## tetragonal Ta2NbW5 (No. 115)
GGA-PBEsol results
density of states N(E) averaged over approximately E_F ± 0.4 eV: 0.531 states/eV per atom

## Sr4ZnIn (P4/mmm), (110) surface, 11.2 Å film
r2SCAN+SOC results
density of states N(E) averaged over approximately E_F ± 0.2 eV: 0.769 states/eV per atom